First-principles data

Crystal & Symmetry & System & Functional & Change of the net moment by a vacancy [μB] \\
\hline
Cd3Zn4Al4Se12 & P1 & neutral Cd vacancy & r2SCAN meta-GGA & 0.00 \\